Computed values

Within rev-vdW-DF2, an adlayer of dmap on Al/Cu-terminated θ-CuAl2(101) (1.88 nm² cell, dmap: 1-dimethylamino-2-propoxide) (remark: not checked against measurements) is found to have a ⟨ΔEf⟩ per adsorbate at 0.5 nm⁻² vs. CH₄(g), H₂O(g), NH₃(g), H₂(g) of 2.41 eV, a ⟨ΔEf⟩ per adsorbate at 1.1 nm⁻² vs. CH₄(g), H₂O(g), NH₃(g), H₂(g) of 2.56 eV, a ⟨ΔEf⟩ per adsorbate at 1.6 nm⁻² vs. CH₄(g), H₂O(g), NH₃(g), H₂(g) of 2.72 eV, a ⟨ΔEf⟩ per adsorbate at 2.1 nm⁻² vs. CH₄(g), H₂O(g), NH₃(g), H₂(g) of 2.85 eV, a ⟨ΔEf⟩ per adsorbate at 2.7 nm⁻² vs. CH₄(g), H₂O(g), NH₃(g), H₂(g) of 2.97 eV and a ⟨ΔEf⟩ per adsorbate at 4.3 nm⁻² vs. CH₄(g), H₂O(g), NH₃(g), H₂(g) of 3.30 eV.